DFT results

| formula | space group | functional | V/N [Å^3/atom] |
|---|---|---|---|
| Ti2CoGe | Pmc21, orthorhombic | PBEsol | 14.4 |